Within PBEsol ΔSCF on r²SCAN+rVV10 geometries, a C atom (in C4H10Ga; bonded to 2 H, C and Ga; C-C 1.53 Å, C-Ga 1.99 Å) of the adsorbed product of the step O-H* + GaEt3 → O-GaEt2* + C2H6 on β-phase Ga$_2$O$_3$ (010) facet with a hydroxyl layer of 5.8 terminally bound and 5.8 bridge-bonded OH per nm² (surface coverage 0.73 nm⁻²) (remark: its lab check passed, but had no case like this; the product may have lower forms) is found to have a core-level C 1s binding energy (from the vacuum level of the adsorbate-free surface, calibrated to one measured line) of 289.09 eV.

Within r²SCAN ΔSCF on r²SCAN+rVV10 geometries, a C atom (bonded to 2 H and C, and to N of the surface) of intact adsorbed C2H4 on clean GaN(10$\bar{1}$0) slab (surface coverage 1.01 nm⁻²) (remark: its lab check passed, but had no case like this) is found to have a core-level C 1s binding energy (from the vacuum level of the adsorbate-free surface, calibrated to one measured line) of 290.25 eV.

A C atom (in C7H12HfNO; bonded to H, 2 C and Hf; one of 5 alike) of the adsorbed product of the step O-Hf(C5H5)(NMe2)2* + H2O → O-Hf(C5H5)(NMe2)(OH)* + HNMe2 (earlier: HfCp(NMe2)3 binds at O-H and loses NMe2 as HNMe2) on hydroxylated hexagonal La$_2$O$_3$(0001) (10.0 OH/nm²) (surface coverage 0.83 nm⁻²) was studied in PBEsol ΔSCF on r²SCAN+rVV10 geometries (remark: its lab check passed, but had no case like this; one of several forms of this termination; the surface is metastable, as it has a lower form; the product may have lower forms; a little less sure, as it converged slowly), where its core-level C 1s binding energy (from the vacuum level of the adsorbate-free surface, calibrated to one measured line) equals 288.42 eV.

Within HSE06 ΔSCF on r²SCAN+rVV10 geometries, a C atom (in C6H18N3Ti; bonded to 3 H and N; one of 6 alike) of the adsorbed product of the step O-H* + Ti(NMe2)4 → O-Ti(NMe2)3* + HNMe2 on 4H-SiC(0001), with one OH on each top Si atom (coverage 1.02 per nm²) (remark: its lab check passed, but had no case like this; an idealized termination; the product may have lower forms) is found to have a core-level C 1s binding energy (from the vacuum level of the adsorbate-free surface, calibrated to one measured line) of 290.49 eV and a core-level C 1s binding-energy shift (relative to the substrate's own line) of 2.64 eV.

A C atom (in C4H12NO3Si; bonded to 3 H and N; one of 2 alike) of the adsorbed product of the step O-SiMe2(NMe2)* + O3 → O-SiMe(NMe2)(OOOMe)* (earlier: SiMe2(NMe2)2 binds at O-H and loses NMe2 as HNMe2) on (101)-oriented α-cristobalite SiO$_2$ with a single-silanol surface concentration of 4.9 × 10¹⁴ cm⁻² (surface coverage 0.61 nm⁻²) was studied in HSE06 ΔSCF on r²SCAN+rVV10 geometries (remark: its lab check passed, but had no case like this; the product may have lower forms), where its core-level C 1s binding energy (from the vacuum level of the adsorbate-free surface, calibrated to one measured line) equals 291.10 eV.

Within PBEsol ΔSCF on r²SCAN+rVV10 geometries, a C atom (bonded to 3 C) of intact adsorbed Pt(MeCp)Me3 on clean (100) surface of germanium with p(2×2) ordering of buckled dimers (surface coverage 0.78 nm⁻²) (remark: its lab check passed, but had no case like this; partly dissociated, with a bond stretched by over 18%; at best metastable, as a reacted form is lower; less sure, as electrons probably drifted into a level that the hole pulls down) is found to have a core-level C 1s binding energy (from the vacuum level of the adsorbate-free surface, calibrated to one measured line) of 289.30 eV.

Within HSE06 ΔSCF on r²SCAN+rVV10 geometries, a C atom (in C5H7O2; bonded to H and 2 C) of reacted acetylacetone (enol) (split into C5H7O2 (on Al) and H (on O)) on bare amorphous Al2O3 (coverage 0.90 per nm²) (remark: one small patch, and a learned potential made the glass; other products may be lower) is found to have a core-level C 1s binding energy (from the vacuum level of the adsorbate-free surface, calibrated to one measured line) of 290.59 eV.

A C atom (bonded to 3 H and C; one of 4 alike) of intact adsorbed SiH2(NEt2)2 on H_fcc/Ru(0001) at θ_H = 1 (surface coverage 0.63 nm⁻²) was studied in RPBE ΔSCF on r²SCAN+rVV10 geometries (remark: its lab check passed, but had no case like this; at best metastable, as a reacted form is lower), where its core-level C 1s binding energy (from the Fermi level, calibrated to one measured line) equals 284.69 eV.

A C atom (in CH3; bonded to 3 H, and to Pt of the surface) of the adsorbed product of the step OMe* → O* + CH3* (earlier: OMe is adsorbed alone) on adsorbate-free Pt(111) (surface coverage 0.94 nm⁻²) was studied in r²SCAN ΔSCF on r²SCAN+rVV10 geometries (remark: the program warned about the relaxation's electronic state; the product may have lower forms), where its core-level C 1s binding energy (from the Fermi level, calibrated to one measured line) equals 282.98 eV.

Within HSE06 ΔSCF on r²SCAN+rVV10 geometries, a C atom (bonded to 2 H and 2 C; one of 2 alike) of intact adsorbed tricarbonyl(1,3-cyclohexadiene)ruthenium on hydroxylated m-ZrO$_2$($\bar{1}$11) at a bridging OH coverage of 4.5 nm⁻² (surface coverage 0.75 nm⁻²) (remark: its lab check passed, but had no case like this) is found to have a core-level C 1s binding energy (from the vacuum level of the adsorbate-free surface, calibrated to one measured line) of 290.18 eV.

A surface C atom (bonded to 3 H, and to C of the adsorbate; 2.5 Å above the adsorbate-free surface's top heavy atom) beside reacted C2H4 (turned into C3H7 (with CH3 from the slab, on Si)) on Si(111), with one CH3 on each top Si atom (coverage 0.87 per nm²) was studied in HSE06 ΔSCF on r²SCAN+rVV10 geometries (remark: other products may be lower), where its core-level C 1s binding energy (from the vacuum level of the adsorbate-free surface, calibrated to one measured line) equals 289.26 eV.

Within PBEsol ΔSCF on r²SCAN+rVV10 geometries, a C atom (bonded to 2 H, O and C; one of 4 alike) of intact adsorbed Si(OEt)4 on bare monoclinic-phase HfO$_2$ (001) substrate (surface coverage 0.95 nm⁻²) (remark: its lab check passed, but had no case like this; the surface is metastable, as it has a lower form; partly dissociated, with a bond stretched by over 18%; at best metastable, as a reacted form is lower) is found to have a core-level C 1s binding energy (from the vacuum level of the adsorbate-free surface, calibrated to one measured line) of 291.90 eV.

A C atom (in C2H6Al; bonded to 3 H and Al; C-Al 1.97 Å) of the adsorbed product of the step AlMe3 → AlMe2* + Me* on clean GaAs(110) slab (surface coverage 0.74 nm⁻²) was studied in PBEsol ΔSCF on r²SCAN+rVV10 geometries (remark: its lab check passed, but had no case like this; the product may have lower forms), where its core-level C 1s binding energy (from the vacuum level of the adsorbate-free surface, calibrated to one measured line) equals 288.38 eV.

Within r²SCAN ΔSCF on r²SCAN+rVV10 geometries, a C atom (in CH3; bonded to 3 H, and to Pd of the surface; one of 2 alike) of reacted GaMe3 (split into CH3Ga (on Pd) and 2 × CH3 (on Pd)) on adsorbate-free Pd(111) (surface coverage 0.95 nm⁻²) (remark: its lab check passed, but had no case like this; other products may be lower) is found to have a core-level C 1s binding energy (from the Fermi level, calibrated to one measured line) of 282.86 eV.

Within PBEsol ΔSCF on r²SCAN+rVV10 geometries, a C atom (bonded to 3 H and Si) of intact adsorbed SiMeCl3 on adsorbate-free Mo(110) (surface coverage 0.89 nm⁻²) (remark: its lab check passed, but had no case like this; at best metastable, as a reacted form is lower) is found to have a core-level C 1s binding energy (from the Fermi level, calibrated to one measured line) of 284.92 eV.

A C atom (bonded to 2 H, N and C; C-N 1.46 Å, C-C 1.52 Å) of intact adsorbed Zr(NEtMe)4 on adsorbate-free Ir(111) (surface coverage 0.63 nm⁻²) was studied in PBEsol ΔSCF on r²SCAN+rVV10 geometries (remark: its lab check passed, but had no case like this), where its core-level C 1s binding energy (from the Fermi level, calibrated to one measured line) equals 284.70 eV.

Within RPBE ΔSCF on r²SCAN+rVV10 geometries, a C atom (bonded to 3 H and C; 3.8 Å above the adsorbate-free surface's top heavy atom; one of 2 alike) of intact adsorbed SiH2(NEt2)2 on bare NiSi(010), in the setting Pnma, whose b is the shortest axis (coverage 0.44 per nm²) (remark: its lab check passed, but had no case like this; the thin slab distorts; the surface is metastable, as it has a lower form) is found to have a core-level C 1s binding energy (from the Fermi level, calibrated to one measured line) of 284.88 eV.

Within HSE06 ΔSCF on r²SCAN+rVV10 geometries, a C atom (in C4H10AlO; bonded to 3 H and Al) of reacted AlMe2(OiPr) (split into C4H10AlO (on Al and N) and CH3 (on Al)) on clean AlN(10$\bar{1}$0) slab (surface coverage 0.59 nm⁻²) (remark: its lab check passed, but had no case like this; other products may be lower) is found to have a core-level C 1s binding energy (from the vacuum level of the adsorbate-free surface, calibrated to one measured line) of 288.71 eV.

A C atom (in C5H9N2, which has no bond to the surface; bonded to H, C and N; one of 2 alike) of reacted 1,3-dimethylimidazol-2-ylidene (turned into C5H9N2 (with H from the slab, with no bond to the surface)) on hydroxylated anatase TiO2(001), with 4.7 terminal OH per nm² (coverage 0.78 per nm²) was studied in PBEsol ΔSCF on r²SCAN+rVV10 geometries (remark: the real surface's full reconstruction is left out; other products may be lower), where its core-level C 1s binding energy (from the vacuum level of the adsorbate-free surface, calibrated to one measured line) equals 292.38 eV.

A C atom (in CH3O; bonded to 3 H and O) of the adsorbed product of the step MeOH → OMe* + H* (MeOH dissociates at a bond to H) on bare wurtzite ZnO(10-10) (coverage 0.75 per nm²) was studied in r²SCAN ΔSCF on r²SCAN+rVV10 geometries (remark: the product may have lower forms), where its core-level C 1s binding energy (from the vacuum level of the adsorbate-free surface, calibrated to one measured line) equals 290.87 eV.

A C atom (bonded to 3 H and C; one of 3 alike) of intact adsorbed SiH3(NiPr2) on clean C54-TiSi$_2$(001) (surface coverage 0.64 nm⁻²) was studied in r²SCAN ΔSCF on r²SCAN+rVV10 geometries (remark: its lab check passed, but had no case like this; the thin slab distorts; the surface is metastable, as it has a lower form; a bond of the surface opens; the hole is probably overscreened in this small cell; a charge-transfer final state, so the main line may lie higher), where its core-level C 1s binding energy (from the Fermi level, calibrated to one measured line) equals 285.04 eV.

A C atom (bonded to 3 H and Al) of intact adsorbed AlMe2Cl on adsorbate-free W(110) (surface coverage 0.88 nm⁻²) was studied in RPBE ΔSCF on r²SCAN+rVV10 geometries (remark: its lab check passed, but had no case like this; at best metastable, as a reacted form is lower), where its core-level C 1s binding energy (from the Fermi level, calibrated to one measured line) equals 283.21 eV.

A C atom (bonded to 3 H and Si; C-Si 1.84 Å; one of 2 alike) of intact adsorbed SiMe3(NMe2) on clean β-Si$_3$N$_4$(10$\bar{1}$0) surface (surface coverage 0.76 nm⁻²) was studied in HSE06 ΔSCF on r²SCAN+rVV10 geometries (remark: its lab check passed, but had no case like this; a bond of the surface opens), where its core-level C 1s binding energy (from the vacuum level of the adsorbate-free surface, calibrated to one measured line) equals 289.96 eV.

A C atom (in a molecule with no bond to the surface; bonded to O and Mo; one of 6 alike) of intact adsorbed Mo(CO)6 on OH-terminated amorphous InGaZnO$_4$ (6.9 OH nm⁻²) (surface coverage 0.86 nm⁻²) was studied in HSE06 ΔSCF on r²SCAN+rVV10 geometries (remark: its lab check passed, but had no case like this; one small patch, and a learned potential made the glass; the surface is metastable, as it has a lower form), where its core-level C 1s binding energy (from the vacuum level of the adsorbate-free surface, calibrated to one measured line) equals 292.62 eV.

Within r²SCAN ΔSCF on r²SCAN+rVV10 geometries, a C atom (in C9H21O3Ti; bonded to 3 H and C; one of 6 alike) of the adsorbed product of the step O-H* + Ti(OiPr)4 → O-Ti(OiPr)3* + iPrOH on hydroxylated bixbyite In2O3(111), with 3.4 bridging OH per nm² (coverage 0.56 per nm²) (remark: its lab check passed, but had no case like this; the product may have lower forms) is found to have a core-level C 1s binding energy (from the vacuum level of the adsorbate-free surface, calibrated to one measured line) of 289.39 eV.

A C atom (in C3H9Si; bonded to 3 H and Si, and to Ta of the surface; one of 2 alike) of reacted SiHMe3 (split into C3H9Si (on Ta) and H (on Ta)) on bare Ta(110) (coverage 0.81 per nm²) was studied in RPBE ΔSCF on r²SCAN+rVV10 geometries (remark: its lab check passed, but had no case like this; other products may be lower), where its core-level C 1s binding energy (from the Fermi level, calibrated to one measured line) equals 283.94 eV.

A C atom (in C2H5; bonded to 2 H and C, and to 3 Co of the surface; one of 2 alike) of the adsorbed product of the step ZnEt* → Zn* + Et* (earlier: ZnEt2 dissociates at its bond to Et) on adsorbate-free Co(0001) (surface coverage 1.19 nm⁻²) was studied in RPBE ΔSCF on r²SCAN+rVV10 geometries (remark: its lab check passed, but had no case like this; the product may have lower forms), where its core-level C 1s binding energy (from the Fermi level, calibrated to one measured line) equals 284.14 eV.

A C atom (bonded to O and 3 C) of intact adsorbed tBuOH on bare Rh(111) (coverage 1.01 per nm²) was studied in r²SCAN ΔSCF on r²SCAN+rVV10 geometries (remark: its lab check passed, but had no case like this), where its core-level C 1s binding energy (from the Fermi level, calibrated to one measured line) equals 286.71 eV.

Within HSE06 ΔSCF, an added C atom (bonded to 1 H at 1.12 Å and 3 Si at 1.92 to 1.95 Å; 4.1 Å into the Si from the interface) at C on Si's site with added H (charge -1; 3.8 Å into the Si from the interface) in a stack of SiO$_2$ layer on the (001) surface of silicon (remark: atoms' shifts narrowly missed their lab check; one small model of the interface) is found to have a core-level C 1s binding energy (from the valence band maximum of Si, calibrated to one measured line) of 282.45 eV.